Simulation summary

Calculations on the Zn_Si–O_i center in diamond cubic Si (Fd-3m) (net spin 1 μB at charge -1 and 0 μB at charge -2) with r2SCAN meta-GGA (remark: the pair isn't bound at some charges; this method missed its lab check) yield a transition level above valence band (-1/-2) of 0.73 eV and a transition level below conduction band (-1/-2) of 0.05 eV.